InGaAl₆P₆As₂ (space group No. 8) was studied in DFT-LDA, where its mixing energy relative to GaAl₃P₃As and InAl₃P₃As in the R3m structure equals -1.400 meV/atom.